DFT results

formula; symmetry; system; functional; result
Si2GeO6; C2; -3% biaxial strain in (001), no Poisson relaxation; PBEsol; "average nearest-neighbor distance ⟨dNN⟩ 1.648 angstrom; minimum first-shell distance around Ge 1.755 angstrom; longest Ge–X distance (X = first-shell neighbor) 1.759 angstrom"
cadmium telluride (CdTe); Fm-3m; in the YbTe lattice; PBE; "average nearest-neighbor distance ⟨dNN⟩ 3.175 angstrom; avg. NN distance at the Cd site (6 neighbors) 3.175 angstrom"
MgCdSe2; R3m; in the MgZnSe2 lattice; PBE; "average nearest-neighbor distance ⟨dNN⟩ 2.519 angstrom; avg. NN distance at the Cd site (4 neighbors) 2.577 angstrom"
Ni3Pd3Sn2; Pmm2; in the Ni3Cu3Sn2 lattice; PBEsol; "average nearest-neighbor distance ⟨dNN⟩ 2.565 angstrom; avg. NN distance at the Pd site (12 neighbors) 2.652 angstrom"
Ti3C2Sn; P6_3/mmc; in the Ti3C2Ge lattice; r2SCAN; "average nearest-neighbor distance ⟨dNN⟩ 2.207 angstrom; avg. NN distance at the Sn site (12 neighbors) 2.959 angstrom"
ScGaN2; P3m1; sheared by +3.6% between the [11-20] and [0001] axes; PBEsol; "average nearest-neighbor distance ⟨dNN⟩ 1.992 angstrom; minimum first-shell distance around N 1.944 angstrom; longest N–X distance (X = first-shell neighbor) 2.124 angstrom"
lanthanum monosulfide (LaS); Fm-3m; in the YS lattice; PBE; "average nearest-neighbor distance ⟨dNN⟩ 2.764 angstrom; avg. NN distance at the La site (6 neighbors) 2.764 angstrom"
MoAg; Cmmm; +1.6% biaxial strain in the (001) plane, other dimensions held; PBEsol; "average nearest-neighbor distance ⟨dNN⟩ 2.681 angstrom; minimum first-shell distance around Ag 2.681 angstrom; longest Ag–X distance (X = first-shell neighbor) 2.947 angstrom"
HfZrCN; P2_1/m; sheared by +1.12% between the [100] and [010] axes; PBEsol; "average nearest-neighbor distance ⟨dNN⟩ 2.273 angstrom; minimum first-shell distance around N 2.267 angstrom; longest N–X distance (X = first-shell neighbor) 2.330 angstrom"
Sn2Pb2S3Te; -; 2D form; rev-vdW-DF2; "average nearest-neighbor distance ⟨dNN⟩ 2.721 angstrom; vertical height h between the lowest and highest atoms 8.675 angstrom; lattice parameter a 4.252 angstrom; unit cell dimension b 4.422 angstrom; d_avg (Pb site to first-shell neighbours) 2.822 angstrom"
ZrSi3O8; P3; uniaxial [0001] strain of +1.6%, laterally clamped; r2SCAN; "average nearest-neighbor distance ⟨dNN⟩ 1.645 angstrom; minimum first-shell distance around O 1.610 angstrom; longest O–X distance (X = first-shell neighbor) 1.623 angstrom"
CsNiCl3-type cesium cadmium bromide; -; uniaxial [0001] strain of +1%, laterally clamped; PBEsol; "average nearest-neighbor distance ⟨dNN⟩ 2.980 angstrom; minimum first-shell distance around Cd 2.772 angstrom; longest Cd–X distance (X = first-shell neighbor) 2.772 angstrom"
CoPtSSe; P-6m2; in the CoNiSSe lattice; PBE; "average nearest-neighbor distance ⟨dNN⟩ 2.392 angstrom; avg. NN distance at the Pt site (8 neighbors) 2.573 angstrom"
InAlCdO4; R3m; in the InAlZnO4 lattice; PBEsol; "average nearest-neighbor distance ⟨dNN⟩ 1.924 angstrom; avg. NN distance at the Cd site (4 neighbors) 2.084 angstrom"
CaHgSnSe3; P-6; in the CaHgGeSe3 lattice; PBE; "average nearest-neighbor distance ⟨dNN⟩ 2.739 angstrom; avg. NN distance at the Sn site (3 neighbors) 2.490 angstrom"
InCuH2O2; C2; in the NaCuH2O2 lattice; PBEsol; "average nearest-neighbor distance ⟨dNN⟩ 1.368 angstrom; avg. NN distance at the In site (4 neighbors) 2.296 angstrom"